## 4H-silicon carbide, vanadium at the Si position paired with Cl at the C position, 4H polytype, charge -1, spin 3/2, on the hexagonal site of C and the hexagonal site of Si, about Cs symmetry, nucleus: Si with 4 C at 1.85 to 1.90 Å, 2.78 Å from the atom with the most spin, mean of 2 alike
PBEsol on HSE06 geometries results
remark: the isotropic part lacks core polarization
isotropic ²⁹Si hyperfine coupling a: -9.26 MHz
axial ²⁹Si hyperfine coupling b (A∥ = a + 2b): 0.81 MHz